First-principles data

DFT (r2SCAN) predicts that AlInB4N2Sb4 (Cm) has an energy relative to the composition-weighted average of AlB2NSb2 and InB2NSb2 in their P3m1 forms of -16.05 meV atom⁻¹.